HSE06-D3(BJ)//r2SCAN+rVV10 gives the reaction Ga* + 3 F* + THF(g) → Ga vacancy + GaF3(THF)(g) at a top Ga atom (originally bonded to 3 F and 2 O) on fluorinated (010)-oriented beta-phase Ga$_{2}$O$_{3}$, fluorine areal density 11.6×10¹⁴ cm⁻² (surface area of 1.37 nm² per cell) (remark: not checked against measurements; the surface is metastable, as it has a lower form) an overall reaction energy per atom removed of 2.99 eV. RPBE//r2SCAN+rVV10 predicts that the etch reaction ZrF4(s) + Hhfac(g) → ZrF3(hfac)(g) + HF(g) of bulk ZrF4 (C2/c) (remark: only r2SCAN+rVV10 has a lab check's verdict) has an overall reaction energy per atom removed of 0.61 eV. r2SCAN+rVV10 predicts that the etch reaction SnF4(s) + 4 Hhfac(g) → Sn(hfac)4(g) + 4 HF(g) of SnF$_{4}$ (bulk) (I4/mmm) has an overall reaction energy per atom removed of 1.68 eV. r2SCAN+rVV10 gives the reaction Sc* + 3 F* + 3 SiCl4(g) → Sc vacancy + ScCl3(g) + 3 SiFCl3(g) at a top Sc atom (originally bonded to 5 F) on 5-fold site on the ScF$_{3}$(100) surface (surface area of 1.62 nm² per cell) (remark: this method missed its lab check on which materials etch; the vacancy's form may be peculiar to r2SCAN+rVV10) an overall reaction energy per atom removed of 4.18 eV. r2SCAN+rVV10 gives the reaction Hf* + 4 F* + 2 PMe3(g) → Hf vacancy + HfF4(PMe3)2(g) at a top Hf atom (originally bonded to already come out onto the surface, 6.3 Å from its site, and has 6 F) on F-covered monoclinic HfO$_{2}$($\bar{1}$11), 18.3 F atoms/nm² (on a reconstructed surface, cell area 1.31 nm²) (remark: not checked against measurements; the surface has many rebuilt forms, and lower ones may exist; the surface is metastable, as it has a lower form) an overall reaction energy per atom removed of 1.07 eV. rev-vdW-DF2//r2SCAN+rVV10 gives the etch reaction GaF3(s) + CH4(g) → GaF2(CH3)(g) + HF(g) of bulk GaF3 (R-3c) (remark: only r2SCAN+rVV10 has a lab check's verdict) an overall reaction energy per atom removed of 2.68 eV. r2SCAN+rVV10 gives the reaction Al* + 3 H(Me2amd)(g) → Al vacancy holding 3 H + Al(Me2amd)3(g) (Me2amd = N,N'-dimethylacetamidinate) at a top Al atom (originally bonded to 3 O) on clean amorphous Al$_{2}$O$_{3}$ surface (surface area of 1.11 nm² per cell) (remark: this method missed its lab check on which materials etch; one patch of a glass that a learned potential made) an overall reaction energy per atom removed of -1.80 eV. rev-vdW-DF2//r2SCAN+rVV10 predicts that the reaction Hf* + 4 CH3SH(g) → Hf vacancy holding 4 H + Hf(SCH3)4(g) at a top Hf atom (originally bonded to 6 O) on m-HfO$_{2}$($\bar{1}$11), clean surface (surface area of 1.31 nm² per cell) (remark: r2SCAN+rVV10 missed its lab check on which materials etch; the last uptake includes an O atom's return to its site) has an overall reaction energy per atom removed of 1.14 eV. ωB97M-V//r2SCAN+rVV10 gives the reaction Ni* + 2 Cl* + CF3COOH(g) → Ni vacancy + NiCl(CF3COO)(g) + HCl(g) at a top Ni atom (originally bonded to 5 Cl) on NiCl2(10-14) (1.44 nm² cell) (remark: r2SCAN+rVV10 missed its lab check on which materials etch) an overall reaction energy per atom removed of 3.69 eV. HSE06-D3(BJ)//r2SCAN+rVV10 gives the reaction La* + 3 F* + 3 Sn(acac)2(g) → La vacancy + La(acac)3(g) + 3 SnF(acac)(g) at a top La atom (originally bonded to 9 F) on LaF$_{3}$(0001) (surface area of 1.33 nm² per cell) (remark: r2SCAN+rVV10 missed its lab check on which materials etch) an overall reaction energy per atom removed of 4.37 eV. RPBE//r2SCAN+rVV10 gives the reaction Zn* + 2 F* + 2 Hacac(g) → Zn vacancy + Zn(acac)2(g) + 2 HF(g) at a top Zn atom (originally bonded to 4 F and 1 O) on fluorinated (10$\bar{1}$0) facet of wurtzite-phase ZnO carrying 11.9 F per square nanometre (surface area of 1.34 nm² per cell) (remark: r2SCAN+rVV10 missed its lab check on which materials etch; the surface is metastable, as it has a lower form) an overall reaction energy per atom removed of 0.88 eV. HSE06-D3(BJ)//r2SCAN+rVV10 predicts that the reaction Hf* + 4 F* + SiI4(g) → Hf vacancy + HfF3I(g) + SiFI3(g) at a top Hf atom (originally bonded to 6 F) on HfF4(100) (1.52 nm² cell) (remark: r2SCAN+rVV10 missed its lab check on which materials etch) has an overall reaction energy per atom removed of 3.08 eV. rev-vdW-DF2//r2SCAN+rVV10 gives the reaction Al* + 3 F* + HCl(g) → AlF2Cl(g) + HF(g) at the added Al atom (originally bonded to 5 F) on α-AlF$_{3}$(01$\bar{1}$2) with a single AlF$_{3}$ ad-unit (surface area of 1.92 nm² per cell) (remark: r2SCAN+rVV10 missed its lab check on which materials etch) an overall reaction energy per atom removed of 3.09 eV. rev-vdW-DF2//r2SCAN+rVV10 predicts that the reaction Y* + 3 F* + SiCl4(g) → Y vacancy + YF2Cl(g) + SiFCl3(g) at a top Y atom (originally bonded to 8 F) on YF$_{3}$(010) (surface area of 1.66 nm² per cell) (remark: r2SCAN+rVV10 missed its lab check on which materials etch) has an overall reaction energy per atom removed of 5.19 eV. ωB97M-V//r2SCAN+rVV10 predicts that the reaction Zn* + 2 F* + HCl(g) → ZnFCl(g) + HF(g) at the added Zn atom (originally bonded to 5 F) on (110) surface of ZnF$_{2}$ with one extra ZnF$_{2}$ unit (surface area of 1.65 nm² per cell) (remark: r2SCAN+rVV10 missed its lab check on which materials etch) has an overall reaction energy per atom removed of 1.72 eV. rev-vdW-DF2//r2SCAN+rVV10 gives the etch reaction CuCl2(s) + 2 N2H4(g) → CuCl2(N2H4)2(g) of CuCl$_{2}$ (bulk) (C2/m) (remark: only r2SCAN+rVV10 has a lab check's verdict) an overall reaction energy per atom removed of -0.71 eV.